1. PbCO2Cl in C2/m, -2% biaxial strain in the (010) plane: MACE-MPA-0 (machine-learned potential) energy relative to the unstrained cell 1.762 meV/atom, mean in-plane stress, positive in tension -0.919 GPa
2. ordered Ge0.75Si0.25 in Pmma, +1.5% (010) biaxial strain: rSCAN energy relative to the unstrained cell 5.652 meV/atom, mean in-plane stress, positive in tension 2.659 GPa